First-principles data

Crystal & Space group & Method & Heat of formation [eV atom⁻¹] \\
\hline
monoclinic NbGe$_{5}$ & P2/c & DFT-r2SCAN & 0.0 \\
triclinic La$_{2}$Rh$_{3}$C$_{2}$ & P1 & DFT-r2SCAN & -0.5 \\
cubic Sc$_{8}$Fe$_{3}$Ru$_{4}$ & Pm-3m & DFT-PBEsol & -0.3 \\
trigonal Mo$_{3}$N$_{4}$ & P-31m & DFT-r2SCAN & -0.5 \\